DFT results

Q: What does DFT (r2SCAN) give for SnCdO2 (space group I4mm)?
A: The calculated band gap Eg is 0.87 eV.